Computed values

## Zn2InNO2 in Cmc21
PBE0 results
mean atomic volume: 13.1 A^3/atom

## Al4CuAg2Pt in P3m1, trigonal
SevenNet-0 (machine-learned potential) results
mean atomic volume: 16.2 A^3/atom

## LiNbO3-type ZnGeO3 in R3c, +1% uniaxial strain along [11-20]
GGA-PBEsol results
mean atomic volume: 9.6 A^3/atom

## GaInTi6N2 in Fm-3m, cubic
vdW-DF3-opt1 results
mean atomic volume: 13.9 A^3/atom

## CoLaP in I41md, tetragonal, under biaxial strain of +0.8% in the (001) plane
GGA-PBEsol results
mean atomic volume: 18.3 A^3/atom

## Pb3CdS2Se2 in R3m, -3% uniaxial strain along [11-20]
r2SCANh+SOC results
mean atomic volume: 26.5 A^3/atom

## RuNb2 in P-3m1, trigonal, at 8 GPa
PET-OMAD-S (machine-learned potential) results
mean atomic volume: 15.5 A^3/atom

## TiHfSi2 in Amm2, orthorhombic
HSE results
mean atomic volume: 15.8 A^3/atom

## MoB3 in R-3m, rhombohedral
optB88-vdW results
mean atomic volume: 9.3 A^3/atom

## K2I2BrCl in P1, triclinic
r²SCAN results
mean atomic volume: 39.7 A^3/atom

## MgBaPF in P4/nmm, tetragonal
GGA-PBEsol results
mean atomic volume: 21.5 A^3/atom

## TiAgNaRb2S4 in C222, orthorhombic
GGA-PBEsol results
mean atomic volume: 27.6 A^3/atom

## PdHf2Si2 in Immm, orthorhombic, at 3 GPa
HSE results
mean atomic volume: 16.3 A^3/atom

## ZnCdMgSe3 in Cm, monoclinic
GGA-PBEsol results
mean atomic volume: 25.4 A^3/atom

## ScInBiO2 in I4mm
HSE results
mean atomic volume: 18.3 A^3/atom

## AlIn4P4As in Imm2, orthorhombic, under biaxial strain of +3% in the (010) plane
r2SCAN+D3(BJ) results
mean atomic volume: 25.8 A^3/atom